Computed values

Formula  Symmetry  Method  Resistivity times mean free path along worst axis [×10⁻¹⁶ Ω m²]
Pd7PtCu4  P-1  r2SCAN meta-GGA  12.7
Ni2AuSn  Pmmn  r2SCAN meta-GGA  9.60